Simulation summary

ZrPdSn [Pnma], (010) surface, 6.8 Å film / rev-vdW-DF2 / calculated band gap E<sub>g</sub>: 0.00 eV
AcBr<sub>2</sub>I [No. 63], neutral Br antisite on the I site, 24-atom simulation cell, with respect to the elemental phases / SCAN (remark: doubtful: it includes the strain energy of another functional's geometry) / E<sub>form</sub>: -0.56 eV
ordered Ga<sub>0.2</sub>Al<sub>0.8</sub>N [No. 82] / DFT-LDA (remark: doubtful: it includes the strain energy of another functional's geometry) / formation enthalpy: -1.57 eV atom⁻¹
TaWSSe<sub>3</sub> [No. 187], neutral Se vacancy (site 3 of 3), 36-atom supercell / optB88-vdW / density of states within about 0.4 eV of the Fermi energy: 0.438 states/eV per atom
Nb<sub>3</sub>Ru<sub>4</sub>Ga [No. 166], Pd dopant on a Ru site (next to 3 Ga, 5 Nb and 6 Ru), 25% Pd doping / HSE / density of states within about 0.4 eV of the Fermi energy: 0.473 states/eV per atom
FeRh2S4 [I41/amd], Ni substituting for Fe, 1 in 4 / HSE / density of states within about 0.4 eV of the Fermi energy: 0.315 states/eV per atom
RaB2PbO6 [R-3], neutral H interstitial, 40-atom cell / HSE (remark: doubtful: two programs disagree under PBEsol) / highest spin magnetic moment among all atomic sites: 0.725 μB
TiVCrMn [No. 216], (110) surface, film 6.2 angstroms in thickness / MACE-MPA-0 (machine-learned potential) / surface energy σ: 2.38 J/m2
Sr2InNbO6 [P21/c], (010) surface, 5.8 Å film / r²SCAN / surface energy σ: 1.10 J/m2
Ti<sub>4</sub>SnBiN<sub>2</sub> [No. 187], (11-20) surface, film 6.4 angstroms in thickness / r²SCAN / surface energy σ: 1.34 J/m2
UBiTe [No. 129], (100) surface, film 6.5 angstroms in thickness / vdW-DF2 / total magnetic moment per atom: 0.79 μ_B/atom
CaPd<sub>4</sub>In<sub>2</sub>, (100) thin film, film thickness ~12 Å, plane indexed on the ordered lattice, Ba replacing the outermost Ca atoms / r²SCAN / vacuum work function: 3.37 eV